{"compound": "PbSnSi₂O₈", "space_group": "Cmm2, #35", "method": "DFT (LDA)", "me* [mₑ]": 0.21}
{"compound": "ZnSr₂PAs", "space_group": "P2₁/m, #11", "method": "TASK", "me* [mₑ]": 0.65}